NbN (#187), Ir impurity, Δμ<sub>i</sub> ≤ 0 and vacancy E<sub>f</sub> ≥ 0 as the only bounds on the rich limits, no limits from other compounds by PBEsol on r2SCAN geometries (remark: the same calculation in r2SCAN missed its lab check) -> equilibrium E<sub>a</sub> for Nb-vacancy-assisted diffusion from the ground-state site, Nb-rich 5.79 eV, Q (V_N mechanism, equilibrium, Nb-rich, from the most stable site) 6.55 eV, Q (V_Nb mechanism, equilibrium, N-rich, from the most stable site) 3.13 eV, equilibrium E<sub>a</sub> for N-vacancy-assisted diffusion from the ground-state site, N-rich 14.54 eV